| compound | space group | method | result |
|---|---|---|---|
| Ba2TiNbS6 | R-3m | r2SCAN meta-GGA | me* (∥ ab) 0.49 m_e; electron effective mass along [001] 0.70 m_e |
| calcium nickel iridium oxide Ca₂NiIrO₆ | No. 14 | r²SCAN+U | effective electron mass at 9° to the a* axis 3.7 m_e; me* (9° from [001]) 4.4 m_e; conduction-band effective mass along b 7.6 m_e |
| calcium nickel protactinium oxide Ca₂NiPaO₆ | No. 12 | r²SCAN+U | conduction-band effective mass along b 1.8 m_e; electron effective mass along a direction 8° from the reciprocal axis c* 48 m_e |
| MgTiTeO6 | P-31c | r2SCAN meta-GGA | me* (∥ ab) 0.88 m_e; electron effective mass along [001] 4.0 m_e |
| strontium mononitride | No. 12 | r2SCAN meta-GGA | conduction-band effective mass along b 1.5 m_e; effective electron mass at 20° to the a* axis 1.9 m_e; me* (20° from [001]) 3.9 m_e |
| Mn3OF5 | C2/m | r²SCAN+U | electron effective mass at 8° from [101̄] 1.9 m_e; conduction-band effective mass along b 3.1 m_e; electron effective mass at 7° from [101] 3.8 m_e |
| C₁₈H₁₆Cl₂N₄Pd | No. 2 | r²SCAN+rVV10 | effective electron mass along a direction 3° from [010] 11 m_e |
| silver ruthenium oxide Ag₃RuO₄ | No. 2 | r2SCAN meta-GGA | electron effective mass at 24° from [111] 3.1 m_e; electron effective mass at 15° from [11̄1̄] 4.5 m_e; electron effective mass at 3° from [011̄] 6.5 m_e |
| lithium promethium holmium telluride Li₄PmHo₃Te₈ | No. 166 | r²SCAN+rVV10 | me* (∥ ab) 0.38 m_e; electron effective mass along [001] 0.52 m_e |
| NaPbScF6 | P-31c | r2SCAN meta-GGA | me* (∥ ab) 1.3 m_e; electron effective mass along [001] 0.78 m_e |
| lithium aluminum sulfide Li₅AlS₄ | No. 59 | r2SCAN meta-GGA | conduction-band effective mass along b 0.33 m_e; electron effective mass along the a axis 0.43 m_e; electron effective mass along [001] 0.82 m_e |
| thallium beryllium chloride Tl₂BeCl₄ | No. 11 | r²SCAN+rVV10 | conduction-band effective mass along b 0.44 m_e; electron effective mass me* at 2° from a 0.50 m_e; electron effective mass along a direction 2° from the reciprocal axis c* 0.69 m_e |